DFT results

NbW₂S₆ (space group Cm) by r²SCAN → DOS near E_F (about ±0.2 eV) 0.307 states/eV per atom
LaPt₂Si₂ (space group I4/mmm) by optB86b-vdW+U+SOC → DOS near E_F (about ±0.2 eV) 0.604 states/eV per atom